Task: estimate the B3LYP-D4/C-PCM with 12 explicit outer waters result for [LaF5(OH)]3- (solvent: water) (octahedral structure, 2S + 1 = 1).
Answer: average first-shell La–F distance 2.433 Å, mean La–OH bond distance 2.485 Å, number of H-bonds donated by the solute to the outer waters 1 and number of HOH···solute hydrogen bonds from the outer waters 13